{"formula": "SiO2/Si(111):H_i, graded interface", "case": "at a coverage of 1.95 × 10¹⁴ atoms cm⁻²", "xc": "HSE", "remark": "another sort of site lies lower; includes band bending; an idealized interface; this method failed its lab check", "upward shift of the SiO2 band edges relative to silicon caused by the dopant [eV]": -0.53}
{"formula": "SiO2/Si(110):B_Si, interface site, graded model", "case": "at a coverage of 1.59 × 10¹⁴ atoms cm⁻²", "xc": "HSE", "remark": "a nearly equal site gives another shift; includes band bending; this method puts another site lower; an idealized interface; this method failed its lab check", "upward shift of the SiO2 band edges relative to silicon caused by the dopant [eV]": 0.42}